First-principles data

Within r2SCAN+D3(BJ), P substituting for Se (site 2 of 3) in ZrPt2Se6 [P-3m1] (1 in 24) is found to have a substitution energy of 0.76 eV.

An ultrathin sheet of NbSSe [R3m, no. 160] (2-layer) was studied in PBE+D3(BJ), where its cleavage energy equals 0.62 J/m².